Simulation summary

## aqueous cleavage of the Si-N bond of Si(NHSiH3)3-NH2 (a cluster model of silicon nitride) by water (helped by acetic acid), with 3 extra explicit water molecules and 1 M etchant, via an associative route
PBE0-D3(BJ)/SMD//B3LYP-D4 results
remark: this method missed its lab check; the change with temperature is unreliable; ωB97M-V's Si-N barriers are far below those from measured etch rates
log10 of the Eyring rate per bond in s⁻¹ (80 °C, 1 mol/L of etchant): 5.0